Simulation summary

crystal & symmetry & system & theory & result \\
\hline
Ga2Al2As3Sb & Cmm2 & - & HLE17 & calculated minimum direct band gap 0.851 eV \\
Mn3GaN & Pm-3m & - & HSE06 & wavenumber of the lowest-lying optical phonon at the Brillouin zone centre (negative if imaginary) 138.1 cm⁻¹ \\
Au2NbV & P4/mmm & (110) biaxial strain, ε = +0.75% & rSCAN & D(E) averaged from about 0.2 eV below to about 0.2 eV above E_F 1.077 states/eV per atom; mean Fermi velocity ⟨v_F⟩ 3.492 10⁵ m/s \\
SrCaSn2Te2S2 & P2/m & - & HSE06 & electron effective mass 0.27 m_e \\